Computed values

Crystal	Symmetry	Method	Mass density [g/cm³]	Mean nearest-neighbor separation [angstrom]	a [angstrom]	Unit-cell parameter b [angstrom]	c [angstrom]	avg. NN distance at the Bi site (4 neighbors) [angstrom]
CdGePBi	I2_12_12_1	r2SCAN	6.320	2.530	5.900	6.284	12.05	2.795